Ca2Au9Sn intermetallic (space group C2/m), substitutional Cd impurity at the Au site (6-fold site), 1 in 27; PET-OMAD-S (machine-learned potential) (remark: doubtful: the cells may differ in a second way, such as a distortion that only some of them made, so their differences needn't come from the stated change); energy of substitution 0.25 eV
BaPdGa intermetallic (space group P2_13), (110) slab, 9.6 Å film; GGA-PBEsol; DOS within ~0.2 eV of EF 0.645 states/eV per atom
Sc2IrInO8 (space group Cmmm), neutral In-on-Sc antisite, 24-atom cell; r²SCAN; mean outward relaxation of the nearest neighbours around the defect 0.036 Å; maximum atomic displacement in the host lattice 0.050 Å
RbMgAgTe2 (rubidium magnesium silver telluride) (space group I-4m2), (100) slab, 13.4 Å film; DFT-LDA; E_vac − E_CBM 3.27 eV